Crystal & Space group & Theory & Atomic volume [A^3/atom] \\
\hline
MoO3·H2O & #63 & r2SCAN+rVV10 & 10.7 \\
MgSr3Ge2O8 & #164 & DFT (r2SCAN) & 13.5 \\
sodium tin bromide & #8 & r2SCAN+rVV10 & 32.4 \\
SnAgBSe4 & #7 & r2SCAN+rVV10 & 24.2 \\